First-principles data

Calculations on AuS [C2/m] (at 300 K) with r²SCAN+rVV10 yield a frequency at 50% cumulative lattice thermal conductivity of 90 cm⁻¹ and a frequency at 90% cumulative lattice thermal conductivity of 136 cm⁻¹. Calculations on NaCaVO4 [Cmcm] (at 300 K) with r2SCAN meta-GGA yield a frequency at 50% cumulative lattice thermal conductivity of 73 cm⁻¹ and a frequency at 90% cumulative lattice thermal conductivity of 243 cm⁻¹. With r2SCAN meta-GGA, we obtain for Zr₂FeNiSb₂ [R3m, No. 160] (at T = 600 K) a frequency at 50% cumulative lattice thermal conductivity of 94 cm⁻¹ and a frequency at 90% cumulative lattice thermal conductivity of 162 cm⁻¹. With r2SCAN meta-GGA, we obtain for Gd₂SnS₅ [Pbam, No. 55] (at T = 600 K) a frequency at 50% cumulative lattice thermal conductivity of 58 cm⁻¹ and a frequency at 90% cumulative lattice thermal conductivity of 152 cm⁻¹. Calculations on MgMn₂O₄ (magnesium manganite) [I4₁/a, No. 88] (at T = 300 K) with r²SCAN+U yield a frequency at 50% cumulative lattice thermal conductivity of 80 cm⁻¹ and a frequency at 90% cumulative lattice thermal conductivity of 200 cm⁻¹. With r2SCAN meta-GGA, we obtain for CaTaSbO₆ [P3̄1c, No. 163] (at T = 300 K) a frequency at 50% cumulative lattice thermal conductivity of 58 cm⁻¹ and a frequency at 90% cumulative lattice thermal conductivity of 172 cm⁻¹. Calculations on GaTeCl [Pnnm, No. 58] (at T = 300 K) with r²SCAN+rVV10 yield a frequency at 50% cumulative lattice thermal conductivity of 36 cm⁻¹ and a frequency at 90% cumulative lattice thermal conductivity of 88 cm⁻¹. With r²SCAN+rVV10, we obtain for CrTeSe₄ [P2/m, No. 10] (at T = 600 K) a frequency at 50% cumulative lattice thermal conductivity of 49 cm⁻¹ and a frequency at 90% cumulative lattice thermal conductivity of 103 cm⁻¹. With r2SCAN meta-GGA, we obtain for MgHgS2 [Cm] (at 300 K) a frequency at 50% cumulative lattice thermal conductivity of 62 cm⁻¹ and a frequency at 90% cumulative lattice thermal conductivity of 156 cm⁻¹. With r2SCAN meta-GGA, we obtain for Sc₃C₄ [P4/mnc, No. 128] (at T = 600 K) a frequency at 50% cumulative lattice thermal conductivity of 93 cm⁻¹ and a frequency at 90% cumulative lattice thermal conductivity of 177 cm⁻¹. Calculations on SrMnTeO₆ [P312, No. 149] (at T = 300 K) with r²SCAN+U yield a frequency at 50% cumulative lattice thermal conductivity of 78 cm⁻¹ and a frequency at 90% cumulative lattice thermal conductivity of 210 cm⁻¹. Calculations on Ca₂RhSbO₆ [P2₁/c, No. 14] (at T = 600 K) with r2SCAN meta-GGA yield a frequency at 50% cumulative lattice thermal conductivity of 83 cm⁻¹ and a frequency at 90% cumulative lattice thermal conductivity of 302 cm⁻¹. Calculations on Li₂ThP₂ [P3̄m1, No. 164] (at T = 300 K) with r2SCAN meta-GGA yield a frequency at 50% cumulative lattice thermal conductivity of 49 cm⁻¹ and a frequency at 90% cumulative lattice thermal conductivity of 194 cm⁻¹. With r2SCAN meta-GGA, we obtain for Ca₄MgSi₂N₆ [Fddd, No. 70] (at T = 300 K) a frequency at 50% cumulative lattice thermal conductivity of 144 cm⁻¹ and a frequency at 90% cumulative lattice thermal conductivity of 401 cm⁻¹. Calculations on LaAu₂O₄ [C2/c, No. 15] (at T = 300 K) with r2SCAN meta-GGA yield a frequency at 50% cumulative lattice thermal conductivity of 50 cm⁻¹ and a frequency at 90% cumulative lattice thermal conductivity of 108 cm⁻¹. With r²SCAN+rVV10, we obtain for Mn2SnS6 [C2/m] (at 300 K) a frequency at 50% cumulative lattice thermal conductivity of 64 cm⁻¹ and a frequency at 90% cumulative lattice thermal conductivity of 143 cm⁻¹. With r2SCAN meta-GGA, we obtain for CaGeWO₆ [P3̄1c, No. 163] (at T = 600 K) a frequency at 50% cumulative lattice thermal conductivity of 59 cm⁻¹ and a frequency at 90% cumulative lattice thermal conductivity of 162 cm⁻¹. Calculations on Ta₂Se [P4/nmm, No. 129] (at T = 600 K) with r²SCAN+rVV10 yield a frequency at 50% cumulative lattice thermal conductivity of 73 cm⁻¹ and a frequency at 90% cumulative lattice thermal conductivity of 148 cm⁻¹. Calculations on Ga₂Te₂Se [Cc, No. 9] (at T = 300 K) with r²SCAN+rVV10 yield a frequency at 50% cumulative lattice thermal conductivity of 27 cm⁻¹ and a frequency at 90% cumulative lattice thermal conductivity of 73 cm⁻¹. With r2SCAN meta-GGA, we obtain for PdAl [P2₁3, No. 198] (at T = 600 K) a frequency at 50% cumulative lattice thermal conductivity of 67 cm⁻¹ and a frequency at 90% cumulative lattice thermal conductivity of 108 cm⁻¹. Calculations on huntite-type lanthanum scandium borate (at T = 300 K) with r2SCAN meta-GGA yield a frequency at 50% cumulative lattice thermal conductivity of 102 cm⁻¹ and a frequency at 90% cumulative lattice thermal conductivity of 282 cm⁻¹. Calculations on MgP₂ [Cmce, No. 64] (at T = 600 K) with r2SCAN meta-GGA yield a frequency at 50% cumulative lattice thermal conductivity of 68 cm⁻¹ and a frequency at 90% cumulative lattice thermal conductivity of 180 cm⁻¹. With r²SCAN+rVV10, we obtain for cubic cesium hexabromostannate (at T = 300 K) a frequency at 50% cumulative lattice thermal conductivity of 27 cm⁻¹ and a frequency at 90% cumulative lattice thermal conductivity of 61 cm⁻¹. With r2SCAN meta-GGA, we obtain for CaTa2O6 [C2/m] (at 300 K) a frequency at 50% cumulative lattice thermal conductivity of 64 cm⁻¹ and a frequency at 90% cumulative lattice thermal conductivity of 250 cm⁻¹.